| Crystal | Case | Theory | Remark | Energy change on going from the separated reactants to the product [eV] |
|---|---|---|---|---|
| clean Si(001)-2×1 with rebonded SB steps | reaction SiHCl(g) → SiHCl* (addition to dangling bonds; the Si atom bridges the two sites) at two neighbouring rebonded atoms at a step's foot (bare Si and bare Si), 4.73 nm² cell | RPBE//r2SCAN+rVV10 | not checked against measurements; a structure isn't fully relaxed; its electronic state is in doubt; the steps were kept buckled, though a level form with spins is lower in some methods | -2.67 |